Computed values

* Ba2PdGa3 [Fmmm]: r²SCAN interband ε2 (3 eV) 6.2, interband ε2 (5 eV) 5.0
* Mg4AgZn3 [#166]: r²SCAN interband ε2 (0.5 eV) 45, interband ε2 (0.75 eV) 35, interband ε2 (1 eV) 47, interband ε2 (1.25 eV) 74, interband ε2 (1.5 eV) 33, interband ε2 (2 eV) 10
* Ba2Pd6PtP [#12]: r²SCAN interband ε2 (0.5 eV) 39, interband ε2 (0.75 eV) 32, interband ε2 (1 eV) 25, interband ε2 (1.25 eV) 22, interband ε2 (1.5 eV) 20, interband ε2 (2 eV) 19
* Nb5W4Rh [#123]: r²SCAN interband ε2 (3 eV) 18, interband ε2 (5 eV) 20
* Hf2RhGa2 [#127]: r²SCAN interband ε2 (0.5 eV) 36, interband ε2 (0.75 eV) 30, interband ε2 (1 eV) 28, interband ε2 (1.25 eV) 23, interband ε2 (1.5 eV) 21, interband ε2 (2 eV) 17
* Yb3TlN [#221]: r²SCAN interband ε2 (0.5 eV) 45, interband ε2 (0.75 eV) 20, interband ε2 (1 eV) 9.1, interband ε2 (1.25 eV) 6.4, interband ε2 (1.5 eV) 6.9, interband ε2 (2 eV) 8.8
* SmNiGa4 [#63]: r²SCAN interband ε2 (0.5 eV) 83, interband ε2 (0.75 eV) 54, interband ε2 (1 eV) 39, interband ε2 (1.25 eV) 36, interband ε2 (1.5 eV) 32, interband ε2 (2 eV) 26
* Sr2Zn5Ga3 [#115]: r²SCAN interband ε2 (3 eV) 12, interband ε2 (5 eV) 5.0
* Sc4MnZn3 [#123]: r²SCAN interband ε2 (0.5 eV) 39, interband ε2 (0.75 eV) 28, interband ε2 (1 eV) 19, interband ε2 (1.25 eV) 15, interband ε2 (1.5 eV) 12, interband ε2 (2 eV) 13
* Ti2NiC [#63]: r²SCAN interband ε2 (3 eV) 16, interband ε2 (5 eV) 11
* SrMg2Ag3 [#191]: r²SCAN interband ε2 (3 eV) 4.3, interband ε2 (5 eV) 3.4
* HfZnIn2 [#123]: r²SCAN interband ε2 (3 eV) 18, interband ε2 (5 eV) 13
* YSc2Zn6 [#191]: r²SCAN interband ε2 (0.5 eV) 36, interband ε2 (0.75 eV) 35, interband ε2 (1 eV) 17, interband ε2 (1.25 eV) 21, interband ε2 (1.5 eV) 18, interband ε2 (2 eV) 11
* La2Pt4AuAl3 [#115]: r²SCAN interband ε2 (3 eV) 13, interband ε2 (5 eV) 7.6
* Sc2ZrCu3Al3 [#38]: r²SCAN interband ε2 (0.5 eV) 48, interband ε2 (0.75 eV) 46, interband ε2 (1 eV) 36, interband ε2 (1.25 eV) 34, interband ε2 (1.5 eV) 27, interband ε2 (2 eV) 21
* AgInGa6 [#25]: r²SCAN interband ε2 (0.5 eV) 132, interband ε2 (0.75 eV) 81, interband ε2 (1 eV) 70, interband ε2 (1.25 eV) 54, interband ε2 (1.5 eV) 44, interband ε2 (2 eV) 35
* Hf2SiAs3 [#115]: r²SCAN interband ε2 (3 eV) 18, interband ε2 (5 eV) 15
* Sc6MgAl [#123]: r²SCAN interband ε2 (3 eV) 10, interband ε2 (5 eV) 4.5
* ordered Zr0.5Ti0.5Co2 [#216]: r²SCAN interband ε2 (0.5 eV) 81, interband ε2 (0.75 eV) 65, interband ε2 (1 eV) 63, interband ε2 (1.25 eV) 48, interband ε2 (1.5 eV) 33, interband ε2 (2 eV) 25
* MnTeS [#156]: r2SCAN+rVV10 interband ε2 (3 eV) 9.5, interband ε2 (5 eV) 5.3
* RhCuAg [#129]: r²SCAN interband ε2 (0.5 eV) 133, interband ε2 (0.75 eV) 83, interband ε2 (1 eV) 62, interband ε2 (1.25 eV) 46, interband ε2 (1.5 eV) 30, interband ε2 (2 eV) 20
* ScPt6Ga [#123]: r²SCAN interband ε2 (3 eV) 19, interband ε2 (5 eV) 9.6
* Rh2HfSi [#63]: r²SCAN interband ε2 (3 eV) 16, interband ε2 (5 eV) 9.4
* Mg2In3Sn3 [#47]: r²SCAN interband ε2 (3 eV) 7.3, interband ε2 (5 eV) 1.5
* MgGa3 [#139]: r²SCAN interband ε2 (3 eV) 7.7, interband ε2 (5 eV) 1.5
* Y2Pd2Ge3 [#63]: r²SCAN interband ε2 (0.5 eV) 35, interband ε2 (0.75 eV) 21, interband ε2 (1 eV) 23, interband ε2 (1.25 eV) 24, interband ε2 (1.5 eV) 21, interband ε2 (2 eV) 18
* SrZn11 [I41/amd]: r²SCAN interband ε2 (3 eV) 14, interband ε2 (5 eV) 3.3
* BaPd2Bi2 [#129]: r2SCAN+rVV10 interband ε2 (0.5 eV) 81, interband ε2 (0.75 eV) 38, interband ε2 (1 eV) 28, interband ε2 (1.25 eV) 18, interband ε2 (1.5 eV) 12, interband ε2 (2 eV) 6.7
* Ag4Au3Sn2 [C2/m]: r²SCAN interband ε2 (3 eV) 6.4, interband ε2 (5 eV) 4.3
* V4GaC2P [P-6m2]: r²SCAN interband ε2 (3 eV) 14, interband ε2 (5 eV) 14
* CaLaGa4 [#71]: r²SCAN interband ε2 (0.5 eV) 21, interband ε2 (0.75 eV) 38, interband ε2 (1 eV) 30, interband ε2 (1.25 eV) 28, interband ε2 (1.5 eV) 23, interband ε2 (2 eV) 15
* Ta2PdPt6 [#12]: r²SCAN interband ε2 (0.5 eV) 59, interband ε2 (0.75 eV) 53, interband ε2 (1 eV) 47, interband ε2 (1.25 eV) 41, interband ε2 (1.5 eV) 38, interband ε2 (2 eV) 29